First-principles data

- SiC: 4H-SiC with 1 Al and 3 C added, and 3 Si removed, structure 13f88c: PBEsol energy relative to the starting structure -12.46 eV